Calculated properties

Crystal; Space group; System; Functional; Remark; Result
Ga4LiMg (0001) surface; P-3m1; -; RPBE; relaxed again to a volume 9% larger than its try's; adsorption energy of H by RPBE 0.19 eV
Ni4Pb3Si; P21/m; (001) surface; RPBE; relaxed again to a volume 8% larger than its try's; adsorption energy of H by RPBE 0.10 eV
Pt3Si2Tm (11-3) surface; C2/m; -; RPBE; -; adsorption energy of H by RPBE -0.46 eV
In3Rb2 (101) surface; I4/mmm; -; RPBE; relaxed again to a volume 12% larger than its try's; adsorption energy of H by RPBE 0.05 eV
C3Hf2Zr (10-12) surface; P-3m1; -; RPBE; -; adsorption energy of H by RPBE -0.477 eV
Ga2SnTa5 (011) surface; Fmmm; slab: large; RPBE; -; adsorption energy of H by RPBE -1.069 eV
CaGa2Ni3; P6/mmm; -; RPBE; −0.58 eV and −0.78 eV on other faces; adsorption energy of H by RPBE -0.56 eV
L12 FeNi3; Pm-3m; (111) surface; RPBE; -; "adsorption energy of H by RPBE -0.43 eV; adsorption energy of N by RPBE 0.13 eV; adsorption energy of H less that of N by RPBE -0.558 eV"